Calculated properties

We ran HSE06+D3(BJ) on an S vacancy with added H near the interface of amorphous Al2O3 on monolayer MoS2 (1.5 Å into the monolayer MoS2 from interface 1) (remark: one site in one model; this method missed its lab check) and found that its a_iso (95Mo, atom with the most spin, q = 0) is 49.8 MHz.